Simulation summary

[HSE] PtPbPO6 [P312]: electronic DOS in a window of about ±0.2 eV centered on the Fermi energy = 0.303 states/eV per atom, Hill-averaged shear modulus GH = 68.90 GPa, VRH Young's modulus = 178.0 GPa, single-crystal elastic constant C11 = 328.2 GPa, single-crystal elastic constant C12 = 160.4 GPa, single-crystal elastic constant C13 = 77.53 GPa
[r²SCAN] NbZrCGe [P-6m2]: electronic DOS in a window of about ±0.2 eV centered on the Fermi energy = 0.532 states/eV per atom